Calculated properties

Compound  Symmetry  Case  Method  Remark  Result  lab value
rhombohedral ordered ZnGa1.5Al0.5O4  R-3m, no. 166  -1.5% biaxial strain in the (0001) plane  DD-RSH-CAM  -  calculated energy band gap 6.63 eV  -
rhombohedral SrMgIrGa  R3m, no. 160  on the lattice of SrMgNiGa  DFT (r2SCAN)  -  average distance from each atom to its closest neighbor 2.732 Å; average distance from the Ir site to its 6 nearest neighbors 2.586 Å  -
orthorhombic perovskite barium titanate  -  +2.25% shear strain between [001] and [010]  MS2  -  calculated direct band gap 3.025 eV  unstrained BaTiO3 (P4mm): smallest direct gap 3.05 eV (298 K, optical absorption)
monoclinic Mo3S2SeTe3  Cm, no. 8  -  DFT-PBEsol  doubtful: it includes the strain energy of another functional's geometry  ΔH_f -0.58 eV atom⁻¹  -